[r2SCAN+rVV10] tetragonal lanthanum molybdenum oxide La2MoO6 (I4_1/acd): formation energy = -3.22 eV per atom
[GGA-PBEsol] orthorhombic Sc6Au5Ag intermetallic (Cmmm): formation energy = -0.75 eV per atom
[PET-OMat-S (machine-learned potential)] tetragonal V4Pt5Au intermetallic (P4/mmm): formation energy = -0.49 eV per atom
[GGA-PBEsol] monoclinic OsKRbO2F4 (Cm): formation energy = -2.06 eV per atom
[GGA-PBEsol] orthorhombic magnesium zinc sulfide MgZn2S3 (Imm2): formation energy = -1.00 eV per atom
[GGA-PBEsol] orthorhombic bismuth aluminum oxide BiAlO3 (Pcca): formation energy = -2.13 eV per atom
[BEEF-vdW] tetragonal AgCu4 intermetallic (P4/mmm) (remark: doubtful: it includes the strain energy of another functional's geometry): formation energy = 0.08 eV per atom
[PBEsol+D3] GaAl3In4S6Se2, 2D form (remark: doubtful: it includes the strain energy of another functional's geometry): formation energy = -0.65 eV per atom
[r2SCAN+D3(BJ)-ATM+SOC] tetragonal Zn3Hg2S4Se (I-4m2) (remark: doubtful: it includes the strain energy of another functional's geometry): formation energy = -0.68 eV per atom
[r2SCAN+rVV10+SOC] cubic sodium radium iridium hydride NaRaIrH6 (F-43m): formation energy = -0.57 eV per atom
[HSE06 hybrid DFT] monoclinic Au8Ag3 intermetallic (C2/m) (remark: doubtful: it includes the strain energy of another functional's geometry): formation energy = -0.04 eV per atom
[HSE06 hybrid DFT] rhombohedral CuGePS (R3m) (remark: doubtful: it includes the strain energy of another functional's geometry): formation energy = -0.30 eV per atom
[LAK] monoclinic Ti5Se2S2 (C2/m) (remark: doubtful: it includes the strain energy of another functional's geometry): formation energy = -1.18 eV per atom
[r2SCAN meta-GGA] tetragonal Sc4AsS3 (I4/mmm): formation energy = -2.03 eV per atom
[mBEEF] orthorhombic USSe (Pnma) (remark: doubtful: it includes the strain energy of another functional's geometry): formation energy = -1.14 eV per atom
[HSE06 hybrid DFT] CaIn2As2O7 (R32): formation energy = -1.64 eV per atom